Compound & Functional & Binding energy [eV] & Log10 of the threshold drift in mV & Log10 of the gate leakage in A/cm² & Log10 of the telegraph noise in µV \\
\hline
three-coordinated fluorine in 4.6-nm-thick HfO$_{2}$ on top of 1.6-nm-thick SiO$_{2}$ with a dipole potential step of +0.4 V & VASP (PBEsol, Makov-Payne) & 0.000 & -0.213 & -6.10 & 2.54 \\